r²SCAN+rVV10 run on CuSeS [Pmn21] finished: net magnetic moment μ = 0.0 μ_B/atom
r2SCAN run on Ba3BiSnO4 [P4/nmm, No. 129] finished: net magnetic moment μ = 0.0 μ_B/atom
r2SCAN run on TmPt5 [F-43m, No. 216] (remark: 4f moments left out) finished: net magnetic moment μ = 0.0 μ_B/atom
r2SCAN run on TiV2Pd9 [P-3m1, No. 164] finished: net magnetic moment μ = 0.0 μ_B/atom